Relaxed structures from a DFT study of the aqueous cleavage of the Al-N bond of AlCl2(H2O)-NH2 (a cluster model of AlN) by water; 3 further explicit waters, hydrolysis

They can include metastable forms and fragments. Learned potentials proposed many of the starting structures.

The reactants' complex (1 Al, 2 Cl, 12 H, 1 N and 5 O atoms, singlet), relaxed in B3LYP-D4 in a continuum of water:
21
pbc="F F F"
O -0.904 0.272 0.651
Al -0.806 0.376 -1.12
Cl -0.073 2.251 -2.087
Cl -1.365 -1.387 -2.372
N -2.717 1.066 -1.284
O 1.433 -2.532 0.303
O 1.023 -0.274 -1.084
O 1.077 -0.564 2.183
O 2.67 1.014 0.597
H -2.858 1.95 -0.784
H -1.725 0.527 1.091
H -2.984 1.241 -2.257
H -3.405 0.405 -0.911
H 1.324 -2.011 1.134
H 0.695 -3.161 0.299
H 1.137 -1.185 -0.688
H 1.657 0.297 -0.563
H 0.859 -0.566 3.127
H 0.264 -0.234 1.697
H 2.478 1.957 0.72
H 2.22 0.558 1.347

The products' complex (1 Al, 2 Cl, 12 H, 1 N and 5 O atoms, singlet), relaxed in B3LYP-D4 in a continuum of water:
21
pbc="F F F"
O -0.06 0.874 1.561
Al -1.261 -0.333 2.014
Cl -0.593 -1.459 3.761
Cl -3.152 0.636 2.517
N 0.735 -1.5 -1.11
O -1.427 -1.366 0.613
O -0.599 2.129 -0.81
O 2.372 -0.118 0.784
O 0.009 0.545 -2.948
H 0.536 -0.842 -1.896
H 0.105 1.583 2.199
H 0.993 -2.423 -1.47
H 1.504 -1.105 -0.53
H -2.033 -2.117 0.657
H 2.891 0.617 0.424
H -0.417 1.666 0.047
H -1.542 2.349 -0.781
H -0.117 -1.562 -0.499
H 1.527 0.293 1.1
H 0.739 0.969 -3.424
H -0.212 1.166 -2.207

The reactants' complex (1 Al, 2 Cl, 12 H, 1 N and 5 O atoms, singlet), relaxed in B3LYP-D4 in a continuum of water:
21
pbc="F F F"
O -1.089 -0.818 0.454
Al -0.614 0.214 -0.973
Cl 0.276 1.716 -2.577
Cl -1.798 -1.038 -2.535
N -2.187 1.467 -0.773
O 2.57 -1.441 0.769
O 1.015 -0.847 -1.278
O 0.617 -0.451 2.353
O 0.369 1.35 0.366
H -1.962 2.291 -0.209
H -1.482 -1.669 0.222
H -2.53 1.812 -1.673
H -2.975 1.001 -0.314
H 1.977 -1.183 1.515
H 2.704 -2.397 0.864
H 1.61 -1.087 -0.5
H 1.591 -0.486 -1.973
H 0.284 -0.401 3.26
H -0.145 -0.742 1.755
H 1.151 1.822 0.04
H 0.62 0.888 1.207

A reactant or product on its own (1 Al, 2 Cl, 4 H, 1 N and 1 O atoms, singlet), relaxed in B3LYP-D4 in a continuum of water:
9
pbc="F F F"
N 1.136 0.168 0.56
Al -0.646 -0.228 -0.09
O -0.707 0.597 -1.605
Cl -1.999 0.516 1.423
Cl -0.759 -2.384 -0.21
H 1.861 -0.151 -0.095
H 1.346 -0.273 1.464
H 1.283 1.177 0.685
H -1.516 0.578 -2.133
